First-principles data

Task: estimate the DFT-HSE06 result for Ti4GaC2P (P-6m2) (remark: without LO-TO splitting).
Answer: highest zone-center phonon frequency 626 cm-1

Q: What does DFT-r2SCAN give for SrMgSe4 (I222) (remark: without LO-TO splitting)?
A: The highest zone-center phonon frequency is 248 cm-1.

Task: estimate the EAM (force field) result for Ti2Au3 (C2/m) (remark: without LO-TO splitting).
Answer: highest zone-center phonon frequency 224 cm-1

Q: What does HISS give for ZnCo2Ga (Fm-3m) (remark: without LO-TO splitting)?
A: The highest zone-center phonon frequency is 270 cm-1.

Task: estimate the PET-MAD-S 1.6 (machine-learned potential) result for V2Mo (P-3m1) (remark: without LO-TO splitting).
Answer: highest zone-center phonon frequency 234 cm-1

Task: estimate the r2SCAN+D3(BJ) result for Sc2Ga2AlN5 (R3m) (remark: without LO-TO splitting).
Answer: highest zone-center phonon frequency 740 cm-1

Task: estimate the MACE-MPA-0 (machine-learned potential) result for ScZr3N (Pm-3m) (remark: without LO-TO splitting).
Answer: highest zone-center phonon frequency 438 cm-1

Q: What does HSE06+D3 give for AsF3 (Cmcm) (remark: without LO-TO splitting)?
A: The highest zone-center phonon frequency is 685 cm-1.

Q: What does DFT-PBEsol give for Y3Ni2CuAl3 (P-62m) (remark: without LO-TO splitting)?
A: The highest zone-center phonon frequency is 295 cm-1.

Task: estimate the DFT-HSE06 result for Pd2InGa (P4/mmm) (remark: without LO-TO splitting).
Answer: highest zone-center phonon frequency 173 cm-1

Q: What does DFT-r2SCAN give for pyroxene-type BiGaO3 (+0.75% biaxial strain in the (010) plane) (remark: without LO-TO splitting)?
A: The highest zone-center phonon frequency is 735 cm-1.

Q: What does N12 give for CsRb2KH4 (P4/mmm) (-4.5% biaxial strain in the (001) plane, other dimensions held) (remark: without LO-TO splitting)?
A: The highest zone-center phonon frequency is 790 cm-1.